Calculated properties

Task: estimate the LAK result for ordered Ge0.75Sn0.25C (Pm).
Answer: electronic DOS in a window of about ±0.2 eV centered on the Fermi energy 0.222 states/eV per atom